Computed values

Crystal & Method & Remark & Total dielectric constant (electronic + ionic) \\
\hline
glassy Se-Ge-Te-Sb (31 at.% Ge, 17 at.% Te and 13 at.% Sb, balance Se) & r²SCAN & a learned potential made the glass & 22.0 \\